Simulation summary

Formula & Space group & System & Theory & Calculated band gap [eV] \\
\hline
molybdenum tribromide & C2/m & - & vdW-DF-cx & 1.20 \\
ordered Sc$_{0.75}$In$_{0.25}$N & Pmmm & (010)-plane biaxial strain: -2.4% & HSE06 & 1.83 \\